Computed values

r2SCAN predicts that AlTi3C4 [#71] has a V/N of 10 Å³ per atom.
r2SCAN predicts that Tc5EuH4 [#65] has a V/N of 12 Å³ per atom.
r2SCAN gives InCu2Li2 [#92] a V/N of 14 Å³ per atom.
r2SCAN predicts that FeMnBO4 [#62] has a V/N of 9 Å³ per atom.
r²SCAN+rVV10 gives InBaTl3Te3 [#42] a V/N of 34 Å³ per atom.
BEEF-vdW predicts that ordered LiBa0.5Sr0.5Br3 [#6] has a V/N of 31 Å³ per atom.
r2SCAN predicts that CrLaC2 [#38] has a V/N of 15 Å³ per atom.
r²SCAN+rVV10 predicts that Al3Tl2Cs2F13 [#10] has a V/N of 16 Å³ per atom.
r2SCAN predicts that ScNaSiO4 [#148] has a V/N of 14 Å³ per atom.
r2SCAN gives NiCaLiF6 [#15] a V/N of 12 Å³ per atom.
r2SCAN gives Gd2Th4O11 [Cm] a V/N of 15 Å³ per atom.
PBE gives BaSnS2O8 [#1] (ISPIN = 1) a V/N of 16 Å³ per atom.